First-principles data

As3BrCa6Cl2 (#157)
functional: DFT-PBE
formation energy referenced to the P3m1 phases of Ca2AsCl and Ca2AsBr: 1.894 meV per atom